Computed values

| compound | case | theory | remark | segregation energy from the same defect in bulk CuAl2 (negative if bound) [eV] |
|---|---|---|---|---|
| diffusion of the interstitial O along the coincidence interface of Al-terminated θ-CuAl2(001) with O-terminated α-quartz SiO2(0001) | coincidence-site match of 3:5 surface cells, θ = 15°, SiO2 strain 3.5%, -0.4% | RPBE | the same calculation in r2SCAN missed its lab check; an idealized interface | -1.08 |
| diffusion of the interstitial O along the (112)[1-10] symmetric tilt grain boundary in θ-CuAl2 | - | r2SCAN | not checked against measurements | -0.20 |